{"compound": "Cs2AgPtCl5", "space_group": "#123", "method": "DFT (LDA)", "volume per atom [Å3/atom]": 26.9}